First-principles data

* FePtTiZn [F-43m, no. 216]: r2SCAN density of states within about 0.4 eV of the Fermi level 0.301 states/eV per atom
* AgCd2AlTe4 [I-42m]: MACE-MPA-0+D3(BJ) (machine-learned potential) (remark: without LO-TO splitting) highest zone-center phonon frequency 287 cm-1
* CrSbZr [Pnma, no. 62]: r2SCAN largest spin moment on one atom 3.445 μB
* Al2Ca6O [Fm-3m, no. 225], on the lattice of Ca6In2O: PBEsol density of states within about 0.2 eV of the Fermi level 1.082 states/eV per atom, elastic constant C11 30.49 GPa, elastic constant C12 36.60 GPa, elastic constant C44 32.91 GPa
* BiCsInNa [R3m, no. 160]: HSEsol mean electron effective mass 0.33 m_e
* Br6C4 [C2/m, no. 12]: r²SCAN+D3(BJ) (remark: doubtful) mean electron effective mass 1.79 m_e
* TaCo2 [Fd-3m]: rVV10 density of states within about 0.2 eV of the Fermi level 1.448 states/eV per atom, spin polarisation near the Fermi level -20.31 %, largest spin moment on one atom 0.339 μB
* N7Nb2Ti3V2 [R3m, no. 160], at 10 GPa: AM05 theoretical band gap 0.00 eV
* Al2N7Sc3Y2 [R3m, no. 160]: HSE06 theoretical smallest direct gap 1.988 eV
* RhRu5 [C2/m, no. 12], +2.4% biaxial strain in the (001) plane: r²SCAN+rVV10 density of states within about 0.4 eV of the Fermi level 0.913 states/eV per atom
* Ca2GeS4 [P21/m, no. 11]: PBEsol hole mass (harmonic mean over directions) 0.598 m_e
* NaYbO2 [R-3m]: HSE06 lattice constant a 3.316 Å, lattice constant c 16.48 Å, density 7.236 g/cm³, mean distance to the nearest neighbour 2.296 Å; vs experiment: a = 3.35, c = 16.53 Å (α-NaFeO2 type)